Calculated properties

When the ligand transfer O* + Hacac → O-H* + acac*, which hands acac to a top Cu atom (originally bonded to 1 O) on bare Cu2O(111) (1.24 nm² cell) is calculated with r²SCAN+rVV10, the product-state length of the new O-Cu bond is 1.83 Å and the product-state length of the new H-O bond is 1.11 Å.